Simulation summary

Q: What does r2SCAN meta-GGA give for MgTeO4 (space group P2/c) (temperature: 600 K)?
A: The frequency below which phonons contribute 50% of κL is 87 cm-1 and the frequency below which phonons contribute 90% of κL is 312 cm-1.

Task: estimate the r²SCAN+rVV10 result for Ba2MnAs2 (space group Ibam) (at 600 K).
Answer: frequency below which phonons contribute 50% of κL 36 cm-1 and frequency below which phonons contribute 90% of κL 90 cm-1